Simulation summary

formula & space group & system & method & remark & result \\
\hline
WSTe & Pmma & 2D form, 3 layers thick & TASK & - & calculated minimum direct energy gap 1.442 eV \\
PdCuP$_{2}$O$_{7}$ & C2 & neutral $\mathrm{V_{O}}$ (site 4 of 4), 33-atom supercell, referenced to the pure elements & BEEF-vdW & not the ground state; doubtful: it includes the strain energy of another functional's geometry & formation energy E$_{f}$ 2.78 eV \\
Ni2PTe2 & P63/mmc & sheet, 2 layers & PBEsol+DMFT & - & largest long-lived d-shell local moment in the paramagnetic state 0.055 μB; largest instantaneous d-electron local moment 1.015 μB; mass enhancement m*/m 1.133 \\
Ti$_{3}$MoRh$_{2}$ & P$\bar{3}$m1 & $\mathrm{Ru_{Rh}}$ (next to 8 Ti), substitution level 1/12 & r2SCAN+SOC & doubtful: it includes the strain energy of another functional's geometry & energy of substitution 0.20 eV \\
NbMoN & P3m1 & - & MACE-MPA-0 (machine-learned potential) & - & frequency of the lowest Γ-point optical mode (negative values denote imaginary frequencies) 111.0 cm^-1 \\
Ti$_{2}$NbCN$_{2}$(100) surface & I4mm & film thickness 6.1 Å & DFT-r2SCAN & - & vacuum work function 3.34 eV \\
mitrofanovite Pt3Te4 & R-3m & (11-20) surface, 4.0 Å film & DFT-PBEsol & - & DOS near E$_{F}$ (about ±0.2 eV) 0.734 states/eV per atom \\
Nb3WCN3 & P3m1 & O substituting for N (site 1 of 3), 1 in 12 & DFT-PBEsol & - & DOS near E$_{F}$ (about ±0.4 eV) 0.122 states/eV per atom \\
MnCo2Ge & Fm-3m & - & PBEsol+DMFT & - & largest long-lived d-shell local moment in the paramagnetic state 3.402 μB; largest instantaneous d-electron local moment 3.582 μB \\
sulphotsumoite (Bi$_{3}$Te$_{2}$S) & - & $\mathrm{Ru_{Bi}}$ (next to 3 S), substitution level 1/18 & optB88-vdW & doubtful: it includes the strain energy of another functional's geometry & energy of substitution 1.25 eV \\
Ni$_{2}$AuIn$_{4}$ & - & film, in (10$\bar{1}$1) orientation,, thickness: approx. 7 Å, indexing: ordered cell, substitution: Sn for outermost In & PBEsol+DMFT & - & largest long-lived d-shell local moment in the paramagnetic state 0.057 μB; largest instantaneous d-electron local moment 0.951 μB; mass enhancement m*/m 1.133 \\
VGaO$_{2}$(11$\bar{2}$0) surface & R$\bar{3}$m & film thickness 8.3 Å & DFT-HSE06 & - & vacuum work function 3.83 eV \\